Calculated properties

Compound; Space group; Method; Result
orthorhombic VMg2BiO6; Cmcm; r²SCAN shifted to the HSE06 gap + SOC; "direct-transition absorption onset at α = 1 × 10⁴ cm⁻¹ 4.65 eV; calculated absorption onset energy minus bandgap 0.27 eV; direct-transition absorption onset at α = 10 × 10⁴ cm⁻¹ 4.90 eV; direct optical absorption coefficient α at λ = 589 nm 0.00 per μm; ideal PCE at 0.5 μm absorber thickness (direct transitions only) 0.0 %"
CaCuO2; Cmmm; r²SCAN; "hole effective mass along a 0.61 m₀; hole mass along the b-axis 1.3 m₀"
CaCoP; P4/nmm; r²SCAN+rVV10; "shear modulus μ 36.2 GPa; Young's modulus E 83.5 GPa; Poisson coefficient 0.15; ρ 3.85 g cm⁻³; B 29.9 GPa; A^U 3.1"
triclinic Ca4Li2Si4O13; P-1; r²SCAN; cell volume per atom 12.3 Å³/atom
orthorhombic Zn4RhNiLa2; Amm2; r²SCAN; "average Bader volume per La atom 22.2 Å³; average Bader volume per Ni atom 16.1 Å³; average Bader volume per Rh atom 21.0 Å³; average Bader volume per Zn atom 17.7 Å³"
pyroxene MnCaGe2O6; -; r²SCAN+U; electron effective mass m* 0.40 m₀
tetragonal CaBaSi; P4/nmm; r²SCAN; E_f -0.54 eV atom⁻¹
rhombohedral Sn3Y8Te4Se; R-3m; r²SCAN+rVV10; incompressibility 63 GPa
trigonal CdCeTlBr6; P-31c; r²SCAN+U; spontaneous magnetization 0.035 T
rhombohedral In2BaAs2; R-3m; r²SCAN+rVV10; D(EF) 0.002 per eV per atom
hexagonal ordered Na2Mg0.5Cd0.5Pb; P-6m2; r²SCAN; "NN Cd–Pb separation 2.94 Å; NN Mg–Pb separation 2.94 Å; NN Na–Pb separation 3.36 Å"
PdAg2; I4/mmm; r²SCAN; D(EF) 0.35 per eV per atom
monoclinic PaCsOSe2; P21/m; r²SCAN+rVV10; "average QTAIM charge of Cs 0.84 e; average QTAIM charge of Pa 2.44 e; average QTAIM charge of O -1.11 e; average QTAIM charge of Se -1.08 e"
tetragonal CuPd3Ca2Sb4; P-4m2; r²SCAN; "average QTAIM charge of Ca 1.46 e; average QTAIM charge of Pd -0.75 e; average QTAIM charge of Cu -0.06 e; average QTAIM charge of Sb -0.16 e"
monoclinic Pb2K2RbF7; C2/m; r²SCAN shifted to the HSE06 gap + SOC; "direct-transition absorption onset at α = 1 × 10⁴ cm⁻¹ 4.83 eV; calculated absorption onset energy minus bandgap 0.15 eV; direct-transition absorption onset at α = 10 × 10⁴ cm⁻¹ 4.90 eV; direct optical absorption coefficient α at λ = 589 nm 0.00 per μm; ideal PCE at 0.5 μm absorber thickness (direct transitions only) 0.0 %"
rhombohedral Ag5Pt3; R-3m; r²SCAN; "shear modulus μ 47.0 GPa; Young's modulus E 128 GPa; Poisson coefficient 0.37; ρ 14.3 g cm⁻³; B 159 GPa; A^U 1.2"
monoclinic RhMg11La; C2/m; r²SCAN; "unscreened intraband plasma energy 3.76 eV; minimum unscreened plasma energy over polarizations 3.46 eV; first (lowest) plasmon energy 11.39 eV; quasi-static Q_LSPR (−ε1/ε2) at 633 nm 0.83; solar absorptance αs (opaque) 29 %; visible light transmittance of a 10 nm film 26 %"
monoclinic GaTlRb2Br4; P2/m; r²SCAN+rVV10; "electron effective mass mn* (density of states) 0.50 m₀; CB effective density of states at 300 K 8.8e+18 cm⁻³; splitting between the lowest and second-lowest conduction bands 0.73 eV; hole mass 5.0 m₀; DOS effective mass m*_DOS (holes) 11 m₀; valence-band effective DOS at 300 K 8.9e+20 cm⁻³"
rhombohedral PdCo2NiTe6; R3; HSE; calculated energy gap 0.00 eV
Ca3InAs2N; Immm; r²SCAN; "interband ε2 at 3 eV 15; interband ε2 at 5 eV 7.4"
HgUCl4; C2/c; r²SCAN+rVV10; electron effective mass m* 40.00 m₀
YNi2; P6/mmm; r²SCAN; "EFG tensor eigenvalue Vzz for Y -4.82 ×10²¹ V/m²; EFG asymmetry parameter η at the Y site 0.00; EFG tensor eigenvalue Vzz for Ni -2.62 ×10²¹ V/m²; EFG asymmetry parameter η at the Ni site 0.00; Ni quadrupolar coupling constant CQ (absolute value) 10.3 MHz; highest-frequency Ni NQR line 5.14 MHz"
trigonal ordered Hf0.75Zr0.25Zn2; P3m1; r²SCAN; "d ln M/d ln V 0.34; B 120 GPa"
tavorite-type basic ferric sulfate; C2/c; r²SCAN+U; "EFG tensor eigenvalue Vzz for S 1.00 ×10²¹ V/m²; EFG asymmetry parameter η at the S site 0.98; S quadrupolar coupling constant CQ (absolute value) 1.67 MHz; highest-frequency S NQR line 0.961 MHz"
tetragonal ordered Hf0.5Ti2.5Mn2; P4/mmm; r²SCAN; D(EF) 1.04 per eV per atom
cubic Al7Cr; Fm-3m; r²SCAN + SOC; mL(Cr) with spins along the a direction -0.013 μ_B
rhombohedral YLa3Ba4Te8; R-3m; HSE; calculated energy gap including spin-orbit interaction 0.00 eV
tetragonal ordered Ba0.5Ca0.5RhN; P-4m2; r²SCAN; "position of the reflectivity dip 530 nm; reflectance at the dip 35 %"
orthorhombic Mo2WTi3B4; Amm2; r²SCAN; "spectral reflectance R(λ) at 450 nm 51 %; spectral reflectance R(λ) at 550 nm 55 %; spectral reflectance R(λ) at 633 nm 55 %; spectral reflectance R(λ) at 650 nm 55 %"
Tl2CuMn2Se6; C2/m; r²SCAN; magnetization M 0.48 μ_B/atom
monoclinic ZrCsSe2F; P21/m; r²SCAN+rVV10; cell volume per atom 28.2 Å³/atom
EuCdPb; P63mc; r²SCAN+U; mean Eu spin moment together with the spin it induces in its surroundings 7.01 μ_B